First-principles data

We ran r2SCAN+rVV10 on Ba2TeSe3 (Immm) and found that its imaginary part of the interband dielectric function at 3 eV is 11 and its imaginary part of the interband dielectric function at 5 eV is 5.2. We ran r²SCAN on Sc3Au4Si2 (C2/m) and found that its imaginary part of the interband dielectric function at 3 eV is 13 and its imaginary part of the interband dielectric function at 5 eV is 9.8. We ran r²SCAN on Pt$_{4}$Pd$_{4}$Mo (I4/mmm) and found that its imaginary part of the interband dielectric function at 0.5 eV is 105, its imaginary part of the interband dielectric function at 0.75 eV is 79, its imaginary part of the interband dielectric function at 1 eV is 79, its imaginary part of the interband dielectric function at 1.25 eV is 76, its imaginary part of the interband dielectric function at 1.5 eV is 62 and its imaginary part of the interband dielectric function at 2 eV is 36. We ran r2SCAN+rVV10 on BaSc2Bi2O (P4/mmm) and found that its imaginary part of the interband dielectric function at 0.5 eV is 8.9, its imaginary part of the interband dielectric function at 0.75 eV is 11, its imaginary part of the interband dielectric function at 1 eV is 9.6, its imaginary part of the interband dielectric function at 1.25 eV is 9.4, its imaginary part of the interband dielectric function at 1.5 eV is 8.0 and its imaginary part of the interband dielectric function at 2 eV is 9.1. When Pt$_{4}$TiLa$_{2}$Si$_{3}$ (P-4m2) is calculated with r²SCAN, the imaginary part of the interband dielectric function at 0.5 eV is 60, the imaginary part of the interband dielectric function at 0.75 eV is 42, the imaginary part of the interband dielectric function at 1 eV is 26, the imaginary part of the interband dielectric function at 1.25 eV is 16, the imaginary part of the interband dielectric function at 1.5 eV is 17 and the imaginary part of the interband dielectric function at 2 eV is 15. When Y2Au4ZnIn (P4/mmm) is calculated with r²SCAN, the imaginary part of the interband dielectric function at 0.5 eV is 78, the imaginary part of the interband dielectric function at 0.75 eV is 51, the imaginary part of the interband dielectric function at 1 eV is 35, the imaginary part of the interband dielectric function at 1.25 eV is 25, the imaginary part of the interband dielectric function at 1.5 eV is 20 and the imaginary part of the interband dielectric function at 2 eV is 9.6. We ran r²SCAN on ScZrZn2Ga2 (P-3m1) and found that its imaginary part of the interband dielectric function at 0.5 eV is 40, its imaginary part of the interband dielectric function at 0.75 eV is 42, its imaginary part of the interband dielectric function at 1 eV is 31, its imaginary part of the interband dielectric function at 1.25 eV is 26, its imaginary part of the interband dielectric function at 1.5 eV is 22 and its imaginary part of the interband dielectric function at 2 eV is 17. We ran r²SCAN on Al$_{3}$NiCo$_{2}$Zr$_{3}$ (P-62m) and found that its imaginary part of the interband dielectric function at 3 eV is 18 and its imaginary part of the interband dielectric function at 5 eV is 7.3. We ran r²SCAN on Cr$_{2}$GeC MAX phase and found that its imaginary part of the interband dielectric function at 0.5 eV is 33, its imaginary part of the interband dielectric function at 0.75 eV is 27, its imaginary part of the interband dielectric function at 1 eV is 32, its imaginary part of the interband dielectric function at 1.25 eV is 26, its imaginary part of the interband dielectric function at 1.5 eV is 27 and its imaginary part of the interband dielectric function at 2 eV is 20. When WPd6Cu5 (Cmmm) is calculated with r²SCAN, the imaginary part of the interband dielectric function at 0.5 eV is 47, the imaginary part of the interband dielectric function at 0.75 eV is 41, the imaginary part of the interband dielectric function at 1 eV is 47, the imaginary part of the interband dielectric function at 1.25 eV is 56, the imaginary part of the interband dielectric function at 1.5 eV is 46 and the imaginary part of the interband dielectric function at 2 eV is 37. We ran r²SCAN on GaZn$_{2}$Ca$_{2}$ (C2/m) and found that its imaginary part of the interband dielectric function at 3 eV is 7.9 and its imaginary part of the interband dielectric function at 5 eV is 4.3. When NiFe$_{4}$Ta (F-43m) is calculated with r²SCAN, the imaginary part of the interband dielectric function at 3 eV is 14 and the imaginary part of the interband dielectric function at 5 eV is 11. We ran r²SCAN on Ni$_{5}$Mo (P-62m) and found that its imaginary part of the interband dielectric function at 0.5 eV is 114, its imaginary part of the interband dielectric function at 0.75 eV is 83, its imaginary part of the interband dielectric function at 1 eV is 57, its imaginary part of the interband dielectric function at 1.25 eV is 46, its imaginary part of the interband dielectric function at 1.5 eV is 36 and its imaginary part of the interband dielectric function at 2 eV is 34. When Y$_{6}$Ge$_{2}$SbTe$_{3}$ (C2/m) is calculated with r2SCAN+rVV10, the imaginary part of the interband dielectric function at 0.5 eV is 0.63, the imaginary part of the interband dielectric function at 0.75 eV is 0.28, the imaginary part of the interband dielectric function at 1 eV is 0.89, the imaginary part of the interband dielectric function at 1.25 eV is 5.3, the imaginary part of the interband dielectric function at 1.5 eV is 10 and the imaginary part of the interband dielectric function at 2 eV is 11. We ran r²SCAN on BiGaMg$_{14}$ (P-6m2) and found that its imaginary part of the interband dielectric function at 0.5 eV is 169, its imaginary part of the interband dielectric function at 0.75 eV is 104, its imaginary part of the interband dielectric function at 1 eV is 73, its imaginary part of the interband dielectric function at 1.25 eV is 51, its imaginary part of the interband dielectric function at 1.5 eV is 42 and its imaginary part of the interband dielectric function at 2 eV is 18. We ran r²SCAN on Sr3YSn12 (P4/mmm) and found that its imaginary part of the interband dielectric function at 0.5 eV is 129, its imaginary part of the interband dielectric function at 0.75 eV is 99, its imaginary part of the interband dielectric function at 1 eV is 80, its imaginary part of the interband dielectric function at 1.25 eV is 51, its imaginary part of the interband dielectric function at 1.5 eV is 38 and its imaginary part of the interband dielectric function at 2 eV is 19. We ran r²SCAN on Ir$_{5}$Sc$_{2}$SiB$_{2}$ (P4/mbm) and found that its imaginary part of the interband dielectric function at 0.5 eV is 25, its imaginary part of the interband dielectric function at 0.75 eV is 24, its imaginary part of the interband dielectric function at 1 eV is 18, its imaginary part of the interband dielectric function at 1.25 eV is 12, its imaginary part of the interband dielectric function at 1.5 eV is 15 and its imaginary part of the interband dielectric function at 2 eV is 15. When ZnPdZr (P-62m) is calculated with r²SCAN, the imaginary part of the interband dielectric function at 0.5 eV is 117, the imaginary part of the interband dielectric function at 0.75 eV is 41, the imaginary part of the interband dielectric function at 1 eV is 28, the imaginary part of the interband dielectric function at 1.25 eV is 20, the imaginary part of the interband dielectric function at 1.5 eV is 21 and the imaginary part of the interband dielectric function at 2 eV is 25. When Sn$_{3}$CuBa (I4mm) is calculated with r²SCAN, the imaginary part of the interband dielectric function at 3 eV is 17 and the imaginary part of the interband dielectric function at 5 eV is 5.9. When ordered Nb$_{2}$Sn$_{0.5}$Ge$_{0.5}$B (P-6m2) is calculated with r²SCAN, the imaginary part of the interband dielectric function at 0.5 eV is 73, the imaginary part of the interband dielectric function at 0.75 eV is 34, the imaginary part of the interband dielectric function at 1 eV is 27, the imaginary part of the interband dielectric function at 1.25 eV is 20, the imaginary part of the interband dielectric function at 1.5 eV is 19 and the imaginary part of the interband dielectric function at 2 eV is 15. We ran r2SCAN+U on In2CrF4 (I4/mmm) and found that its imaginary part of the interband dielectric function at 3 eV is 0.37 and its imaginary part of the interband dielectric function at 5 eV is 3.0. When Sm$_{3}$Li$_{4}$Ge$_{4}$ (Immm) is calculated with r²SCAN, the imaginary part of the interband dielectric function at 0.5 eV is 28, the imaginary part of the interband dielectric function at 0.75 eV is 18, the imaginary part of the interband dielectric function at 1 eV is 15, the imaginary part of the interband dielectric function at 1.25 eV is 14, the imaginary part of the interband dielectric function at 1.5 eV is 14 and the imaginary part of the interband dielectric function at 2 eV is 17. We ran r²SCAN on GaZn$_{4}$Ag$_{3}$La$_{2}$ (P-4m2) and found that its imaginary part of the interband dielectric function at 3 eV is 7.5 and its imaginary part of the interband dielectric function at 5 eV is 6.1. When TaNbCrRu (F-43m) is calculated with r²SCAN, the imaginary part of the interband dielectric function at 3 eV is 27 and the imaginary part of the interband dielectric function at 5 eV is 18. We ran r²SCAN on Al$_{2}$Cu$_{9}$Ca$_{3}$ (Immm) and found that its imaginary part of the interband dielectric function at 0.5 eV is 98, its imaginary part of the interband dielectric function at 0.75 eV is 50, its imaginary part of the interband dielectric function at 1 eV is 29, its imaginary part of the interband dielectric function at 1.25 eV is 19, its imaginary part of the interband dielectric function at 1.5 eV is 12 and its imaginary part of the interband dielectric function at 2 eV is 8.6. When InAuTi (P6$_{3}$/mmc) is calculated with r²SCAN, the imaginary part of the interband dielectric function at 0.5 eV is 53, the imaginary part of the interband dielectric function at 0.75 eV is 47, the imaginary part of the interband dielectric function at 1 eV is 36, the imaginary part of the interband dielectric function at 1.25 eV is 26, the imaginary part of the interband dielectric function at 1.5 eV is 20 and the imaginary part of the interband dielectric function at 2 eV is 15. When Bi$_{2}$Ba$_{3}$F (Cmcm) is calculated with r2SCAN+rVV10, the imaginary part of the interband dielectric function at 0.5 eV is 4.9, the imaginary part of the interband dielectric function at 0.75 eV is 3.8, the imaginary part of the interband dielectric function at 1 eV is 4.6, the imaginary part of the interband dielectric function at 1.25 eV is 2.9, the imaginary part of the interband dielectric function at 1.5 eV is 2.5 and the imaginary part of the interband dielectric function at 2 eV is 4.7. We ran r²SCAN on Os$_{2}$NaK$_{3}$O$_{9}$ (P6$_{3}$/mmc) and found that its imaginary part of the interband dielectric function at 3 eV is 3.3 and its imaginary part of the interband dielectric function at 5 eV is 2.4. We ran r²SCAN on AlCu$_{2}$Sr$_{2}$ (C2/c) and found that its imaginary part of the interband dielectric function at 3 eV is 4.5 and its imaginary part of the interband dielectric function at 5 eV is 4.5. We ran r²SCAN on BaSrRh2Sn2 (P4mm) and found that its imaginary part of the interband dielectric function at 3 eV is 7.3 and its imaginary part of the interband dielectric function at 5 eV is 4.5. We ran r²SCAN on YAsS (P4/nmm) and found that its imaginary part of the interband dielectric function at 0.5 eV is 1.2, its imaginary part of the interband dielectric function at 0.75 eV is 0.42, its imaginary part of the interband dielectric function at 1 eV is 2.9, its imaginary part of the interband dielectric function at 1.25 eV is 16, its imaginary part of the interband dielectric function at 1.5 eV is 8.1 and its imaginary part of the interband dielectric function at 2 eV is 3.7. We ran r²SCAN on VCo2Ir (P4/mmm) and found that its imaginary part of the interband dielectric function at 0.5 eV is 70, its imaginary part of the interband dielectric function at 0.75 eV is 69, its imaginary part of the interband dielectric function at 1 eV is 44, its imaginary part of the interband dielectric function at 1.25 eV is 46, its imaginary part of the interband dielectric function at 1.5 eV is 52 and its imaginary part of the interband dielectric function at 2 eV is 50.